DFT results

hydroxylated (101) face of α-cristobalite SiO2 with 4.9 OH nm⁻² present as single silanols, band of the skeletal bend at CH bonded to two C and Hf (the 2nd highest in wavenumber of 3 such; one mode per cell) at the reacting site after the step O-H* + Hf(MeCp)2Me(OMe) → O-Hf(MeCp)Me(OMe)* + MeCpH, computational cell 1.6 nm² in area / PBEsol (remark: not checked against measurements; the product may have lower forms) / infrared intensity (per cell, field normal to the surface) 0.3 km/mol
amorphous indium gallium zinc oxide with an atomic ratio of In:Ga:Zn = 2:1:2, In atom (bonded to 5 O; 2.97 Å from the defect) at an O vacancy holding one H (charge +1; as H on metal; the missing O was bonded to 1 In, 1 Ga and 1 Zn; nearest metals Ga at 1.9 Å, Zn at 2.2 Å, Zn at 2.7 Å, In at 3.0 Å and Ga at 3.7 Å) / r²SCAN (remark: such values missed their lab check, which had only other elements; a learned potential made the glass) / quadrupole coupling C_Q of ¹¹⁵In 194 MHz / field-gradient asymmetry η 0.19
clean (110) face of GaAs, reaction GeH4(g) → GeH3* + H* (dissociative adsorption; GeH3 goes to the Ga atom and H to the As atom) at two bonded surface atoms (bare Ga and bare As), slab model with a 1.35 nm² lateral cell / transition-state theory on rev-vdW-DF2//r2SCAN+rVV10 (remark: r2SCAN+rVV10 missed its lab check on barriers) / log10 of the rate of crossing the barrier in s⁻¹ (from the gas at 1 Torr, per free site, 400 °C) -2.8 / log10 of the rate of crossing the barrier in s⁻¹ (from the gas at 1 Torr, per free site, 550 °C) -1.6 / log10 of the rate of crossing the barrier in s⁻¹ (from the gas at 1 Torr, per free site, 700 °C) -0.7 / log10 of the rate constant of crossing the barrier in s⁻¹ (from the adsorbed state, 400 °C) 4.7 / log10 of the rate constant of crossing the barrier in s⁻¹ (from the adsorbed state, 550 °C) 6.1 / log10 of the rate constant of crossing the barrier in s⁻¹ (from the adsorbed state, 700 °C) 7.1
surface step Si3H8* → SiH3SiH2* + SiH3* on Si-terminated C54-TiSi2(111) with a preadsorbed I coverage of 5.9 nm⁻², slab area 1.36 × 10⁻¹⁴ cm² per cell / RPBE//rev-vdW-DF2 (remark: it may split as it lands; the layer has a lower arrangement that the search missed; the layer rearranges into a higher form than its reference, and a lower one may exist; the reactant is unbound in this method, so this means little) / activation barrier from the adsorbed reactant 1.97 eV
amorphous In2O3 (a-In2O3), In atom (bonded to 5 O; 2.74 Å from the defect) at interstitial H (charge -1; as a hydroxyl; nearest metals In at 2.6 Å, In at 2.7 Å, In at 2.9 Å, In at 3.2 Å and In at 3.2 Å) / HSE06 on r2SCAN geometries (remark: such values missed their lab check, which had only other elements; a learned potential made the glass; metals trap two of the electrons, and in HSE06 such forms are almost never as stable as charge +1; includes a lasting rearrangement of the glass) / quadrupole coupling C_Q of ¹¹⁵In -139 MHz
monoclinic hafnium dioxide, v(O)–Mg(Hf), 4-fold Hf-coordinated O site, mean distance 2.20 Å, total magnetic moment 1 μB for q = -1 and 0 μB for q = -2, metastable configuration for q = -1 / r²SCAN (remark: the host also self-traps holes; such barriers missed their lab check, and real ones can be far lower) / classical capture barrier from the configuration-coordinate curves (hole capture at charge -2) 2.00 eV / Marcus capture barrier (hole capture at charge -2) 1.85 eV
reaction of SiI3CH3 with HI to form SiI4 and CH4 in the gas phase / PW6B95-D3(BJ)//ωB97X-D3(BJ) / reaction enthalpy at 298 K -65.5 kJ/mol
Mo(110)/m-HfO2(010)/Mo(110) (+5.6 O/nm²), Hf atom (bonded to 5 O at 1.99 to 2.41 Å and 1 Mo at 3.44 Å; 2.0 Å from the defect's centre; 2.6 Å into the monoclinic HfO2(010) from the electrode's outer plane) at an O vacancy (1.7 Å into the monoclinic HfO2(010) from the electrode's outer plane) in a stack / r2SCAN ΔSCF (remark: atoms' shifts narrowly missed their lab check; one small model of the interface; a final state screened by an electron from the metal, up to 1 eV under the poorly screened one; the shift's zero is unsure by a few tenths of an eV; the frozen core made Hf's shifts 21% too large in test molecules) / core-level Hf 4f binding-energy shift (relative to the mean line 3 to 5.5 Å from the metal in the monoclinic HfO2(010) without the defect) -0.85 eV
CH3OH(ads) → CH3O(ads) + H(ads) on MeCp-covered Ir(111) (1.9 MeCp/nm²), slab area 1.61 × 10⁻¹⁴ cm² per cell / RPBE//rev-vdW-DF2 (remark: it binds differently on the clean surface; the clean surface's cell may differ in width) / energy of the transition state less that on the clean surface, both relative to the gas 0.21 eV
sapphire (aluminium oxide), Si(Al)–Ga(Al), charge 0, spin 1/2, about C3 symmetry, nucleus: Si with 6 O at 1.81 to 1.82 Å, part of the defect, 2.9 Å from the atom with the most spin / r2SCAN on HSE06 geometries (remark: this charge is never the stable one) / net spin on the atom (in its Voronoi cell) -0.001 electrons
a-InZnO (In:Zn = 1:1), In atom (bonded to 6 O; 3.84 Å from the defect) at an O vacancy with one H 2.0 Å away (charge -1; as H on metal; the missing O was bonded to 3 In and 1 Zn; the metals nearest to the vacant site are Zn at 1.5 Å, In at 2.0 Å, In at 2.3 Å, In at 2.8 Å and In at 3.0 Å) / r²SCAN (remark: not checked against measurements; a learned potential made the glass; it may ionize in a larger cell; metals trap two of the electrons, and in HSE06 such forms are almost never as stable as charge +1; without the cell's charged background, about 0.2 eV higher per unit of positive charge; with the core hole its sign may differ) / initial-state In 1s binding-energy shift (relative to its element's mean in the defect-free film) 0.10 eV / initial-state In 1s binding-energy shift (relative to the same atom without the defect) -0.04 eV
splitting of CHCHCHCHCH* into CHCHCH* and C2H2* on the NiAl(100) surface with aluminum as the outermost layer / optB88-vdW//rev-vdW-DF2 (remark: the same calculation in rev-vdW-DF2 missed its lab check) / activation barrier from the adsorbed reactant 0.66 eV